Simulation summary

crystal	symmetry	case	theory	remark	electron effective mass m* [m₀]
C₁₀H₁₄O₄Pt	P-1, No. 2	-	r2SCAN+rVV10	-	2.49
TiSn₃O₈	Immm, No. 71	ε_biax = +2% in the (001) plane, all other strains zero	HSE	-	0.36
C₈H₈OS₂	P-1, No. 2	-	DFT-LDA	doubtful: the cell may not be fully relaxed	4.64
GeSSe	Ima2	on the lattice of SiSSe	rVV10	-	0.48
Cu₃AgCd₂Si₂Se₄Te₄	C2, No. 5	keeping the Cu₃AgCd₂Si₂S₄Te₄ lattice	r²SCAN	-	0.14
Na₄SnPb₃Br₁₂	I4/m, No. 87	-	r²SCAN	-	0.22
RaCaScPO₆	F-43m, No. 216	-	MVS	-	1.30
C38H22	P21/c	-	rVV10	-	3.03
RbPbRhF₆	F-43m, No. 216	at 2 GPa	HSE	-	0.69
KYHfTiO6	F-43m	-	HSE	-	0.51
Na₂SnCl₄I₂	I4/mmm, No. 139	-	r²SCAN	-	0.39
Pb3CdSeTe3	Cm	at 2 GPa	GGA-PBEsol	doubtful: the gap is so narrow that the bands may be inverted	0.16